DFT results

hcp Cd (P63/mmc), (10-11) surface, 14.3 Å film; PBEsol (remark: doubtful: it includes the strain energy of another functional's geometry); surface energy γ: 0.54 J m⁻² [expt.: Cd (phase not stated): mean surface energy 0.67 J/m² (573 K)]
TiTaSi4(010) (No. 38), 5.3 Å thick film; PBEsol; average nearest-neighbor distance: 2.485 angstrom; film thickness t from the outermost nuclear positions: 3.823 angstrom; minimum nearest-neighbour distance: 2.387 angstrom
WC-type WN(11-20), 7.1 Å thick film; PBE; work function: 4.60 eV [expt.: WN (phase not stated): work function 5 eV (capacitor top electrode material)]
CsTlClBr(110) (No. 99), 13.7 Å thick film; PBEsol; EA: 1.96 eV